Computed values

Formula; Space group; Method; Result
Na3Np2TiS6; C2/m; DFT-r2SCAN; "first-neighbor distance r(Ti–S) 2.58 Å; first-neighbor distance r(Np–S) 2.77 Å; first-neighbor distance r(Na–S) 2.85 Å"
Ca2PdZn2P3; P63/mmc; DFT-r2SCAN; "reflectance at 450 nm 35 %; reflectance at 550 nm 30 %; reflectance at 633 nm 33 %; reflectance at 650 nm 32 %"